Simulation summary

When TaTiO4 (space group Cmmm) is calculated with DFT-r2SCAN, the ρ is 7.199 g/cm^3, the mean nearest-neighbour (NN) spacing is 2.005 Å, the lattice parameter a is 6.609 Å, the cell length b is 6.752 Å, the c is 3.028 Å and the average Ti-site bond length (6 nearest neighbors) is 2.014 Å.